the gas-phase reaction [InCl2Br]2 → 2 InCl2Br was studied in a collision-limit estimate on ωB97M-V//PBE0-D3(BJ) (remark: not checked against measurements), where its upper-bound log10 k(p→∞) at 200 °C, with k in s⁻¹ equals 5.4, its upper-bound log10 k(p→∞) at 300 °C, with k in s⁻¹ equals 7.8 and its upper-bound log10 k(p→∞) at 400 °C, with k in s⁻¹ equals 9.5.